Calculated properties

formula	space group	functional	magnetic moment [μB per atom]
ScTi2NiCu2Al3	Amm2	DFT (r2SCAN)	0.0
NiFe3Cr2(PO4)6	P1	r2SCAN+U	0.0
Sc5O	C2/c	DFT (r2SCAN)	0.1
NaRuF6	R-3	DFT (r2SCAN)	0.0